First-principles data

AgAmBr<sub>6</sub>Cs<sub>2</sub> (space group Fm-3m) by r2SCAN+rVV10 => shortest Ag–Br distance 2.80 Å, shortest Am–Br distance 2.84 Å, shortest Cs–Br distance 3.98 Å
BaTe<sub>3</sub>Zr (space group Pnma) by r2SCAN shifted to the HSE06 gap with spin–orbit coupling => static refractive index n(0) 4.80, electronic part of the relative permittivity (ε<sub>el</sub>) 23.0, real part of the complex refractive index at 589 nm 3.65, long-wavelength birefringence 2.627, optical anisotropy Δn (589 nm) 0.667, direct optical absorption onset E<sub>onset</sub> at 1 μm⁻¹ 0.28 eV